Simulation summary

| Crystal | Symmetry | Case | Method | Lowest optical phonon at the zone centre (negative if imaginary) [cm⁻¹] |
|---|---|---|---|---|
| orthorhombic BaGeF₄ | Amm2, #38 | - | PET-MAD-S 1.6 (machine-learned potential) | 79.63 |
| tetragonal Fr₅CuO₂Se | P4/mmm, #123 | same cell size and shape as Fr₅CuO₂Po | r2SCAN meta-GGA | 20.10 |